{"compound": "ZrV3N4 (zirconium vanadium nitride)", "space_group": "Cmmm", "method": "PET-OMat-S (machine-learned potential)", "remark": "not the ground state", "bulk modulus [GPa]": 266}